Computed values

Crystal & Symmetry & System & Theory & Bond length H-Si (at the defect) [Å] \\
\hline
4H-silicon carbide & P6$_{3}$mc, #186 & H–Cl defect pair (H$_{\mathrm{i}}$–Cl$_{\mathrm{C}}$), 4H polytype, charge +1, C1 symmetry & RPBE at r2SCAN's lattice & 1.488 \\